According to GGA-PBEsol, Pt2Pd3 [I4/mmm, tetragonal] (remark: without LO-TO splitting) has a maximum zone-center phonon frequency (no LO-TO splitting) of 212 cm⁻¹.
According to BEEF-vdW, SeAs2O6F2 [P-3, trigonal] has a directional harmonic mean hole mass ⟨1/m_h*⟩⁻¹ of 3.994 m_0.
At the evGW0@r2SCAN level, MgZrIrAl [F-43m, cubic] shows a calculated direct gap E_g,dir of 1.645 eV.
According to PET-OMat-S (machine-learned potential), Sc3S2 [R-3m] has a lowest ω_opt(Γ) (< 0 if imaginary) of 131.6 cm⁻¹.
According to GGA-PBEsol, Re2CoSn3 [Cmmm, orthorhombic] has a ΔE_f of 0.23 eV atom⁻¹.
According to GGA-PBEsol, SrPt2Cu3 [P6/mmm, hexagonal] has a lowest ω_opt(Γ) (< 0 if imaginary) of 70.29 cm⁻¹, a phonon-limited basal-plane resistivity at 300 K of 14.50 micro-ohm cm, a 300 K lattice-scattering resistivity along c of 8.664 micro-ohm cm, a total EPC strength λ of 0.255 and an electronic MFP λ_e (T = 300 K) of 12.09 nm.
According to GGA-PBEsol, ordered W0.5Mo0.5Ru [Pmmm, orthorhombic] has a resistivity ρ at 300 K of 13.6 micro-ohm cm.
According to GGA-PBEsol, Ba2GaNbO6 [Fm-3m] has an elastic-constant Debye temperature T_D of 513.2 K.
At the GGA-PBEsol level, SrMgMnPt2 [I-4m2, tetragonal] (remark: not the ground state) shows a transverse wave speed c_T in a polycrystalline solid of 1.910 km/s and an elastic-constant Debye temperature T_D of 234.1 K.
According to r2SCAN meta-GGA, ZnSiPSb [Cc, monoclinic] (+1.5% biaxial strain in (001), no Poisson relaxation) (remark: doubtful) has a static dielectric constant ε_0 of 14.0.
At the DFT-LDA level, SrInSn [P63mc] (on the lattice of SrHgSn) shows a calculated band-gap energy of 0.00 eV.
At the GGA-PBEsol level, Y3FeSb [Pm-3m, cubic] (remark: doubtful) shows a lowest ω_opt(Γ) (< 0 if imaginary) of 71.64 cm⁻¹.